First-principles data

Within HSE, Mn substituting for Al in Ga2AlN3 in Cc (1 in 6) is found to have a theoretical HOMO-LUMO energy gap ΔEHL of 1.462 eV, a net μ_spin per cell of 4 μ_B and a largest atomic spin magnetic moment of 3.447 μ_B. Within optB88-vdW, a Bi-on-Ge substitution (site 2 of 3) in SnGeSe2 in P3m1 (1 in 9) is found to have a theoretical HOMO-LUMO energy gap ΔEHL of 0.000 eV. Neutral antisite Ga on the S sublattice in In3GaTe3S in Cm (32-atom cell) was studied in LDA, where its theoretical HOMO-LUMO energy gap ΔEHL equals 0.000 eV. Within HSE, an Au-on-Hg substitution (next to 4 Te) in Hg5SeTe4 in I-4 (1 in 15) is found to have a theoretical HOMO-LUMO energy gap ΔEHL of 0.000 eV. Within HSE, Br substituting for Te (4-fold site) in K2Te5 in C2/m (1 in 20) is found to have a theoretical HOMO-LUMO energy gap ΔEHL of 0.000 eV. Within AM05, a Zn-on-In substitution in TlSe-type InGaTe2 (12.5% Zn) is found to have a theoretical HOMO-LUMO energy gap ΔEHL of 0.000 eV. Within MS2, a Bi-on-Se substitution in MgSe in P42/mnm (1 in 16) is found to have a theoretical HOMO-LUMO energy gap ΔEHL of 0.667 eV. Within GGA-PBEsol, V substituting for Mg in antifluorite Mg2Ge in Fm-3m (1 in 32) (remark: doubtful: the moment doesn't fit the electron count, so bands are partly filled on this k-mesh) is found to have a theoretical HOMO-LUMO energy gap ΔEHL of 0.000 eV.